First-principles data

With rVV10+SOC, we obtain for monoclinic VPt2Se4Te2 [C2/m, monoclinic] a density of states within about 0.2 eV of the Fermi level of 0.579 states/eV per atom, a largest spin moment on one atom of 1.588 μB and a largest orbital moment on one atom, in size of 0.067 μB. Calculations on cubic CsRbV2As4 (cesium rubidium vanadium arsenide) [F-43m, cubic] with optB88-vdW yield a density of states within about 0.2 eV of the Fermi level of 0.592 states/eV per atom. Calculations on α-tungsten hemicarbide [P-3m1, trigonal] with LAK yield a density of states within about 0.2 eV of the Fermi level of 0.460 states/eV per atom and a mean Fermi velocity of 7.038 10⁵ m/s. Calculations on hexagonal close-packed elemental barium (relaxed from Cmcm) with DFT-LDA yield a density of states within about 0.2 eV of the Fermi level of 1.432 states/eV per atom and an energy relative to the bcc structure of 7.49 meV/atom. With AM05, we obtain for tetragonal intermetallic TaNbAl [I4mm, tetragonal] a density of states within about 0.2 eV of the Fermi level of 1.037 states/eV per atom and a mean Fermi velocity of 2.801 10⁵ m/s. With GGA-PBEsol, we obtain for Re3Si4 [I4/mmm] (at 8 GPa) a density of states within about 0.2 eV of the Fermi level of 0.379 states/eV per atom. With HSE06 hybrid DFT, we obtain for cubic LiBa2NbO6 (lithium barium niobium oxide) [Fm-3m, cubic] (remark: doubtful: a missing or small moment may come from starting with too little spin, or none) a density of states within about 0.2 eV of the Fermi level of 0.874 states/eV per atom. Calculations on rhombohedral Zr3O (zirconium oxide) [R-3c, rhombohedral] with rev-vdW-DF2 yield a density of states within about 0.2 eV of the Fermi level of 0.440 states/eV per atom. Calculations on tetragonal KPt2P2 (potassium platinum phosphide) [I4/mmm, tetragonal] with BEEF-vdW yield a density of states within about 0.2 eV of the Fermi level of 0.442 states/eV per atom. Calculations on cubic intermetallic ScZnCoGa [F-43m, cubic] with WC yield a density of states within about 0.2 eV of the Fermi level of 0.712 states/eV per atom and a mean Fermi velocity of 3.509 10⁵ m/s. With r2SCAN meta-GGA, we obtain for rhombohedral intermetallic CaCu2Al [R-3m, rhombohedral] a density of states within about 0.2 eV of the Fermi level of 0.398 states/eV per atom, a mean Fermi velocity of 7.945 10⁵ m/s, a Drude plasma energy (mean over directions) of 6.510 eV, a Drude plasma energy (in the basal plane) of 7.486 eV, a Drude plasma energy (along c) of 3.880 eV and a resistivity times mean free path, ρλ (mean over directions) of 10.78 10⁻¹⁶ Ω m². Calculations on trigonal VTiSiC3 [P3m1, trigonal] with GGA-PBEsol yield a density of states within about 0.2 eV of the Fermi level of 0.430 states/eV per atom, a shear modulus (Hill average) of 50.00 GPa, a Young's modulus (Hill average) of 138.4 GPa, an elastic constant C11 of 341.3 GPa, an elastic constant C12 of 138.6 GPa and an elastic constant C13 of 117.2 GPa. Calculations on rhombohedral gallium monotelluride [R-3m, rhombohedral] (-0.75% uniaxial strain parallel to [11-20]) with rVV10 yield a density of states within about 0.2 eV of the Fermi level of 0.038 states/eV per atom, an energy relative to the unstrained cell of 0.306 meV/atom and a uniaxial stress, positive in tension of -0.422 GPa. Calculations on tetragonal intermetallic WNi3 [I4/mmm, tetragonal] with AM05 yield a density of states within about 0.2 eV of the Fermi level of 0.676 states/eV per atom and a mean Fermi velocity of 3.134 10⁵ m/s. With DFT-LDA, we obtain for tetragonal ZrCuGe2 (zirconium copper germanide) [P4/nmm, tetragonal] a density of states within about 0.2 eV of the Fermi level of 0.412 states/eV per atom. With GGA-PBEsol, we obtain for hexagonal intermetallic LuCuGa [P6_3/mmc, hexagonal] a density of states within about 0.2 eV of the Fermi level of 0.517 states/eV per atom, a shear modulus (Hill average) of 59.89 GPa, a Young's modulus (Hill average) of 149.0 GPa, a Drude plasma energy (mean over directions) of 5.723 eV, a Drude plasma energy (in the basal plane) of 4.831 eV and a Drude plasma energy (along c) of 7.182 eV. Calculations on LaFeCoP2 [I-4m2] with PBEsol+U+SOC yield a density of states within about 0.2 eV of the Fermi level of 0.510 states/eV per atom. With r2SCAN+SOC, we obtain for trigonal Lu3C2 (lutetium carbide) [P-3m1, trigonal] a density of states within about 0.2 eV of the Fermi level of 0.399 states/eV per atom. With HSE12, we obtain for MgAgSe2O6 [C2/m] (+1.2% uniaxial strain along [100]) a density of states within about 0.2 eV of the Fermi level of 0.141 states/eV per atom, an energy relative to the unstrained cell of 0.180 meV/atom and a uniaxial stress, positive in tension of 0.347 GPa. Calculations on ZrVBi [I4/mmm] (on the lattice of ZrVSb) with r2SCAN meta-GGA yield a density of states within about 0.2 eV of the Fermi level of 0.561 states/eV per atom. Calculations on trigonal TiHfSSe3 [P3m1, trigonal] (under an applied pressure of 1.5 GPa) with r2SCAN+rVV10 yield a density of states within about 0.2 eV of the Fermi level of 0.108 states/eV per atom. With HSE06 hybrid DFT, we obtain for HfCoZn [Cmcm] (+1.5% uniaxial strain along [100], other dimensions held) a density of states within about 0.2 eV of the Fermi level of 0.359 states/eV per atom, an energy relative to the unstrained cell of 2.557 meV/atom and a uniaxial stress, positive in tension of 3.447 GPa. With r2SCAN meta-GGA, we obtain for tetragonal SrGa2B2N [I4/mmm, tetragonal] (under an applied pressure of 5 GPa) a density of states within about 0.2 eV of the Fermi level of 0.186 states/eV per atom. Calculations on Au4Cu2Ga [I4/mmm] with HSE06 hybrid DFT yield a density of states within about 0.2 eV of the Fermi level of 0.229 states/eV per atom. Calculations on Y4Sn2N [I4/mmm] with HISS yield a density of states within about 0.2 eV of the Fermi level of 0.710 states/eV per atom. With GGA-PBEsol, we obtain for Pt2Mo-type VNi2 [Immm, orthorhombic] a density of states within about 0.2 eV of the Fermi level of 0.849 states/eV per atom and a mean Fermi velocity of 3.507 10⁵ m/s. With DFT-LDA, we obtain for orthorhombic intermetallic Ta3Ir5 [Amm2, orthorhombic] a density of states within about 0.2 eV of the Fermi level of 0.572 states/eV per atom. With r2SCAN meta-GGA, we obtain for orthorhombic intermetallic WMoRu4Rh2 [Amm2, orthorhombic] (keeping the WMoRu4Ag2 lattice) a density of states within about 0.2 eV of the Fermi level of 0.656 states/eV per atom. With LAK, we obtain for orthorhombic TiNb2B4 (titanium niobium boride) [Immm, orthorhombic] a density of states within about 0.2 eV of the Fermi level of 0.184 states/eV per atom. With rev-vdW-DF2, we obtain for tetragonal intermetallic InTiPt6 [P4/mmm, tetragonal] a density of states within about 0.2 eV of the Fermi level of 0.549 states/eV per atom. Calculations on orthorhombic intermetallic RhCu2 [Immm, orthorhombic] with GGA-PBEsol yield a density of states within about 0.2 eV of the Fermi level of 1.067 states/eV per atom, a mean Fermi velocity of 3.063 10⁵ m/s, a Drude plasma energy (mean over directions) of 5.579 eV and a resistivity times mean free path, ρλ (mean over directions) of 7.313 10⁻¹⁶ Ω m². Calculations on ZrNb2Mn [Immm] with r2SCAN meta-GGA yield a density of states within about 0.2 eV of the Fermi level of 0.719 states/eV per atom and a mean Fermi velocity of 4.313 10⁵ m/s.